With r²SCAN, we obtain for P diffusion along the coincidence interface between Rh (111) and the (0001) face of β-Si3N4 (near-coincidence 25:3 cell, rotated through 30°, Si3N4 layer under 2% and 2% in-plane strain) (remark: this method missed its lab check; an idealized interface) an energy difference between substitutional P and the most stable state of P there of 0.00 eV, an energy of the P–vacancy complex on Rh sites above the most stable P configuration there of 0.84 eV and an energy difference between the P interstitial or interstitialcy and the most stable state of P there of 1.03 eV.
With r²SCAN, we obtain for grain boundary diffusion of P along the Σ5 (210)[001] symmetric tilt grain boundary in fcc Ir (remark: this method missed its lab check) an energy difference between substitutional P and the most stable state of P there of 0.00 eV, an energy of the P–vacancy complex on Ir sites above the most stable P configuration there of 0.85 eV and an energy difference between the P interstitial or interstitialcy and the most stable state of P there of 0.16 eV.
Calculations on grain-boundary diffusion of P along the Σ11 (113)[1-10] symmetric tilt boundary of fcc Cu with RPBE (remark: the same calculation in r2SCAN missed its lab check) yield an energy difference between substitutional P and the most stable state of P there of 0.00 eV, an energy of the P–vacancy complex on Cu sites above the most stable P configuration there of 0.66 eV and an energy difference between the P interstitial or interstitialcy and the most stable state of P there of 0.47 eV.
Calculations on P diffusion along the coincidence interface of Mo(110) with Ti-terminated TiN(111) (matched at 14:13 surface cells, rotated by 0.8°, TiN strained by 0.2% and -2.7%) with r²SCAN (remark: this method missed its lab check; an idealized interface) yield an energy difference between substitutional P and the most stable state of P there of 0.00 eV, an energy of the P–vacancy complex on Mo sites above the most stable P configuration there of 2.34 eV and an energy difference between the P interstitial or interstitialcy and the most stable state of P there of 0.85 eV.